Calculated properties

According to r2SCAN+SOC, BeCuAgSnTe4 (I-4, #82) (remark: doubtful: it includes the strain energy of another functional's geometry) has an energy of mixing from BeCu2SnTe4 and BeAg2SnTe4 in the I-4 structure of 3.225 meV/atom.